DFT results

compound, space group, method, E_form [eV/atom]
KMgAsCl6, P312, PET-MAD-S 1.6 (machine-learned potential), -1.58
Ga2Al3P3As2, Imm2, PBEsol, -0.45